Simulation summary

N interstitial solute at the 70° (10 -6 -4 1)/(8 -6 -2 -9) asymmetric GB in hcp-Ru, site at rank 2 of 130 in descending stability according to a machine-learned interatomic potential, solute atoms per area 0.99 nm⁻² by DFT-PBEsol (remark: not checked against measurements) → energy of segregation from the most favorable bulk Ru site (negative for exothermic segregation) -1.96 eV